Compound  Symmetry  Case  Theory  Result
scandium sesquisulfide  #70  -  r²SCAN+rVV10  bulk modulus B 64 GPa
Ge9O3N10  #176  temperature: 300  DFT (r2SCAN)  Γ_4ph/Γ_total of heat-carrying phonons at 300 K (r2SCAN, BTE) 6.4 %; cutoff MFP giving half of the total lattice thermal conductivity at 300 K by the BTE with the r2SCAN meta-GGA 66.3 nm